According to ωB97M-V/SMD//B3LYP-D4, the F⁻-induced scission of the Hf–O bond of Hf(OSiH₃)₂(OH)-OSiH₃ (a model cluster for Hf silicate) in water (pathway with the entering group first bound to the metal, at 1 M etchant with 3 more explicit waters) (remark: this method missed its lab check; includes the metal's uptake of water; the metal may hold too few waters; forms with a further bridge, which can be much lower, were left out) has an electronic energy of the reactant complex relative to the separated reactants of -123.0 kJ/mol, an electronic energy of the first transition state relative to the separated reactants (Hf-F forms) of -101.5 kJ/mol, an electronic energy of the first intermediate relative to the separated reactants (with the bond whole and a new group other than water on the metal) of -161.4 kJ/mol, an electronic energy of the second transition state relative to the separated reactants (2 H transfers) of -104.6 kJ/mol, an electronic energy of the second intermediate relative to the separated reactants (with the bond whole and a new group other than water on the metal) of -132.3 kJ/mol and an electronic energy of the third transition state relative to the separated reactants (Hf-O breaks) of -100.4 kJ/mol.
At the rev-vdW-DF2 level, the band of the symmetric C-H stretch of CH3 bonded to Si (3 modes per cell) at the reacting site after the step SiMe3Cl → SiMe3* + Cl* on bare TiN(100) (1.2 nm² cell) (remark: the product may have lower forms) shows a mean length of the stretching bonds of 1.108 Å.
At the PBE0-D3(BJ)/SMD//B3LYP-D4 with no outer waters level, the aqueous-phase conversion of [WO₂(C₂H₄NO₂)(OH)₂]⁻ to [WO₃(C₂H₄NO₂)(C₂H₅NO₂)]⁻ by C₂H₅NO₂ with release of H₂O (ligand, in any protonation state: glycinate) (remark: not checked against measurements, and ωB97M-V/SMD's mean absolute error on binding constants is 9.3 log units) shows a log10 of the equilibrium constant at 25 °C of -0.5.
According to r2SCAN+rVV10, a surface Ta atom (bonded to 3 N, and to Mo and Cl of the adsorbate; level with the adsorbate-free surface's top heavy atom) beside reacted MoO2Cl2 (split into ClMo (on Ta), 2 × O (on Ta) and Cl (on Ta)) on bare θ-TaN(0001), ending in Ta (coverage 1.12 per nm²) (remark: the surface is metastable, as it has a lower form; other products may be lower) has a shortest bond length Ta-N of 2.21 Å, a longest bond length Ta-N of 2.25 Å, a bond length Ta-Mo (to the adsorbate) of 2.50 Å and a bond length Ta-Cl (to the adsorbate) of 2.59 Å.
At the LAK on r2SCAN geometries level, an O atom (bonded to 3 Ga; to 3 Ga and 1 Zn without the defect; 2.86 Å from the defect) at an O vacancy holding one H (charge +1; as H on metal; the missing O was bonded to 3 Ga; nearest metals Ga at 1.8 Å, Ga at 1.8 Å, Ga at 2.0 Å, Zn at 2.9 Å and Ga at 3.0 Å) in Ga-Zn-O in the amorphous phase (Ga:Zn at. ratio 5:1) (remark: such values missed their lab check; a learned potential made the glass) shows a quadrupole coupling C_Q of ¹⁷O of 4.54 MHz.
At the r2SCAN meta-GGA level, W diffusing by the vacancy mechanism in Al (aluminum) (space group Fm3̄m) (on the Al sublattice, in a pair with one Al vacancy) (remark: this method missed its lab check on differences between solutes) shows an activation energy of diffusion with equilibrium vacancies of 3.43 eV and an activation energy of diffusion at a fixed vacancy concentration of 2.70 eV.
According to DD-PBE0 on HSE06 geometries, a Mg–Mg defect pair (Mg_{Si}–Mg_{Si}) in 4H-silicon carbide (space group P6₃mc) (4H polytype, charge -1, spin 3/2, on the hexagonal site of Si and the quasi-cubic site of Si, about C1 symmetry, nucleus: Mg with 4 C at 2.05 to 2.17 Å, part of the defect, 2.07 Å from the atom with the most spin) (remark: the isotropic part lacks core polarization) has an isotropic ²⁵Mg hyperfine coupling a of 2.38 MHz and an axial ²⁵Mg hyperfine coupling b (A∥ = a + 2b) of 0.95 MHz.
According to r2SCAN ΔSCF on r2SCAN+rVV10 geometries, a Hf atom (in Cl3Hf; bonded to 3 Cl, and to 3 Ta of the surface) of the adsorbed product of the step HfCl4 → HfCl3* + Cl* on Ta(110) (clean surface) (surface concentration Γ = 0.81 nm⁻²) (remark: its lab check passed, but had no case like this; its calibration, in a metal, may not carry over; the product may have lower forms; less sure for a transition metal in a compound) has a core-level Hf 4f7/2 binding energy (from the Fermi level, calibrated to one measured line) of 15.07 eV.
According to HISS, a vacancy–H defect pair (V_{N}–Hᵢ) in β-silicon nitride (space group P6₃/m) (3-fold Si-coordinated N site, mean distance 1.74 Å, total magnetic moment 1 μB for q = -1 and 0 μB for q = -2, metastable configuration for q = -1) (remark: one charge is never the lowest (negative U); such barriers missed their lab check, and real ones can be far lower) has a classical capture barrier from the configuration-coordinate curves (electron capture at charge -1) of 0.57 eV, a Marcus capture barrier (electron capture at charge -1) of 0.59 eV and a Marcus capture barrier (hole capture at charge -2) of 1.74 eV.
At the rev-vdW-DF2 level, the band of the O-H stretch of hydrogen-bonded OH bonded to Hf (one mode per cell) at the reacting site before the step O-Hf(C5H5)(OH)2* + H2O → O-Hf(OH)3* + CpH (earlier: HfCp(NMe2)3 binds at O-H and loses NMe2 as HNMe2, then H2O replaces the grafted group's NMe2 with OH, releasing HNMe2 (twice)) on hydroxylated α-cristobalite SiO₂(101) (single silanols, 4.9 OH/nm²) (1.6 nm² surface cell) shows a mean length of the stretching bonds of 0.979 Å.
At the rev-vdW-DF2//r2SCAN+rVV10 level, clean GaN(101̄0) with adsorbed Mo(CO)₆ (molecularly adsorbed at 1.01 per nm²) (remark: not checked against measurements) shows an adsorption energy (negative if bound) of -1.77 eV.
At the HSE06-D3(BJ)//r2SCAN+rVV10 level, the etch step (*NH)2(*O)Si(OH) + HCl(g) → (*NH)2SiCl(OH) + *OH (HCl breaking the Si-O back bond) on non-crystalline Si₂N₂O with functional groups at areal densities of 1.7 nm⁻² (NH₂), 3.4 nm⁻² (OH) and 3.4 nm⁻² (NH) (Si center, neighbors before reaction O (1.62 Å), O (1.66 Å), N (1.70 Å) and N (1.73 Å), scission of the 1.66 Å bond, 1.18 nm² cell) (remark: its edge-sharing tetrahedra may be unusually reactive; one patch of a glass that a learned potential made; one site of one small amorphous model; the surface is metastable, as it has a lower form) shows a calculated gap of the thin slab with its surface states (with the products adsorbed) of 5.21 eV.
At the r2SCAN meta-GGA level, an O atom (bonded to 1 In and 3 Zn; 2.92 Å from the defect) at an O vacancy holding one H (charge +1; as H on metal; the missing O was bonded to 4 Zn; nearest metals Zn at 1.9 Å, Zn at 1.9 Å, Zn at 2.0 Å, Zn at 2.5 Å and Zn at 3.5 Å) in In-Zn-O in the amorphous phase (In:Zn at. ratio 1:2) (remark: not checked against measurements; a learned potential made the glass; without the cell's charged background, about 0.2 eV higher per unit of positive charge; with the core hole its sign may differ) shows an initial-state O 1s binding-energy shift (relative to its element's mean in the defect-free film) of 0.04 eV and an initial-state O 1s binding-energy shift (relative to the same atom without the defect) of 0.10 eV.
According to r2SCAN on HSE06 geometries, a Lu–Nb defect pair (Lu_{Hf}–Nb_{Hf}) in monoclinic hafnium oxide (charge +1, spin 1/2, about C1 symmetry, nucleus: O with 2 Hf at 2.14 to 2.16 Å and 1 Lu at 2.33 Å, with the most spin) (remark: in a test radical the isotropic part was over 25% off the all-electron value) has an isotropic ¹⁷O hyperfine coupling a of -76.8 MHz and an axial ¹⁷O hyperfine coupling b (A∥ = a + 2b) of -97.3 MHz.
According to DFT (PBEsol), Cr/W(110) (single adatom) (remark: the same calculation in r2SCAN+rVV10 missed its lab check on barriers; functionals disagree on its spin) has a hopping diffusion barrier in the easiest direction of 0.524 eV.
According to r2SCAN ΔSCF, a S–H defect pair (S_{P}–Hᵢ) in GaP (gallium phosphide) (charge 0, atom: Ga with 1 H at 1.62 Å and 3 P at 2.33 Å, 1.6 Å from the defect) (remark: such values missed their lab check, which had only other elements; one k-point can split like atoms by about 0.3 eV) has a core-level Ga 2p binding-energy shift (relative to the perfect crystal) of -0.42 eV, an initial-state part of the Ga 2p shift (relative to the perfect crystal) of -0.39 eV and a final-state (screening) part of the Ga 2p shift (relative to the perfect crystal) of -0.03 eV.
At the PBEsol ΔSCF on r2SCAN geometries level, an added N atom (bonded to 2 Ta at 1.87 to 2.00 Å and 1 Hf at 2.12 Å; 1.6 Å into the amorphous HfO2 from the electrode's outer plane) at interstitial N (1.6 Å into the amorphous HfO2 from the electrode's outer plane) in a stack of amorphous HfO₂ capacitor with TaN(001) electrodes and 4.8 excess O atoms per nm² (remark: atoms' shifts narrowly missed their lab check; one small model of the interface; the stack has a lower, rebuilt form; includes a wider rearrangement of the stack) shows a core-level N 1s binding energy (from the Fermi level, calibrated to one measured line) of 396.24 eV, a core-level N 1s binding-energy shift (relative to the mean line inside the electrode without the defect) of -2.06 eV, an initial-state part of the N 1s shift (relative to the mean line inside the electrode without the defect) of -2.30 eV and a final-state (screening) part of the N 1s shift (relative to the mean line inside the electrode without the defect) of 0.24 eV.
According to r2SCAN+rVV10, a single Ir adatom at a square-microfacet (A-type) step on the Re(0001) surface (remark: this method missed its lab check on barriers) has a hopping barrier on the upper terrace of 0.652 eV, a hopping barrier along the step's foot of 1.383 eV, a barrier for descending the step by a hop, from its upper edge of 1.028 eV, a Ehrlich-Schwoebel barrier by a hop (descent saddle less terrace saddle) of 0.088 eV, a barrier for descending the step by exchange, from its upper edge of 0.704 eV and a Ehrlich-Schwoebel barrier by exchange (descent saddle less terrace saddle) of -0.236 eV.
At the rev-vdW-DF2 on r2SCAN+rVV10 geometries level, single Sr atom on freestanding monolayer 1H-MoSe₂ with one Mo and its six coordinating Se atoms removed (remark: the same calculation in r2SCAN+rVV10 missed its lab check; the empty opening is metastable) shows a binding energy (at its deepest site, against the free atom, positive if bound) of 5.15 eV, an energy relative to the free atom (at the transition state for passing through) of -4.73 eV, an energy relative to an adatom on the pristine sheet (at its deepest site) of -4.16 eV and an energy relative to an adatom on the pristine sheet (at the transition state for passing through) of -3.73 eV.
According to transition-state theory on r2SCAN+rVV10, the etch step (*Ge)2(*GeH)Ge(CH3) + H2O(g) → (*Ge)2Ge(CH3)(OH) + *GeH2 (H2O breaking the Ge-Ge dimer bond) on Ge(100)-(2×1), with one H on each dimer atom (1.28 nm² cell) (remark: this method missed its lab check on barriers) has a log10 of the rate of crossing the barrier in s⁻¹ (from the gas at 1 Torr, per free site, 25 °C) of -17.4, a log10 of the rate of crossing the barrier in s⁻¹ (from the gas at 1 Torr, per free site, 250 °C) of -8.9, a log10 of the rate of crossing the barrier in s⁻¹ (from the gas at 1 Torr, per free site, 600 °C) of -4.2, a log10 of the rate constant of crossing the barrier in s⁻¹ (from the adsorbed state, 25 °C) of -11.6 and a log10 of the rate constant of crossing the barrier in s⁻¹ (from the adsorbed state, 250 °C) of -1.9.
According to HSE06 on r2SCAN geometries, an O atom (bonded to 3 In and 1 Zn; 3.82 Å from the defect) at an O vacancy (charge +2; the missing O was bonded to 3 In and 1 Zn; nearest metals In at 2.3 Å, In at 2.5 Å, In at 2.6 Å, In at 2.8 Å and Zn at 2.9 Å) in amorphous In-Zn oxide (In:Zn = 2:1) (remark: such values missed their lab check; a learned potential made the glass; includes a lasting rearrangement of the glass) has a quadrupole coupling C_Q of ¹⁷O of 2.64 MHz.
According to G0W0@ωB97X-D3(BJ)//ωB97X-D3(BJ), gaseous MoMeCl2 (name: dichloro(methyl)molybdenum) (remark: not checked against measurements) has a binding energy of occupied level 13 (counted from the highest, with levels of like energy grouped) of 22.5 eV and a binding energy of occupied level 14 (counted from the highest, with levels of like energy grouped) of 24.5 eV.
According to PW6B95-D3(BJ)//ωB97X-D3(BJ), the protolysis reaction RuF₅(g) + (CH₃)₃CNH₂(g) → Ru((CH₃)₃CNH)F₄(g) + HF(g) (remark: the same calculation in ωB97M-V missed its lab check on transition metals' reaction enthalpies) has a reaction enthalpy at 298 K of -142.8 kJ/mol.
According to HSE06 hybrid DFT, a Hf–vacancy defect pair (Hf_{Al}–V_{Al}) in θ-alumina (charge -1, spin 1/2, on the Al site with 4 O at a mean 1.77 Å and the Al site with 6 O at a mean 1.93 Å, about Cs symmetry, nucleus: Hf with 6 O at 1.98 to 2.17 Å, part of the defect, 6.58 Å from the atom with the most spin) (remark: the isotropic part lacks core polarization) has an isotropic ¹⁷⁷Hf hyperfine coupling a of -0.02 MHz and an axial ¹⁷⁷Hf hyperfine coupling b (A∥ = a + 2b) of 0.01 MHz.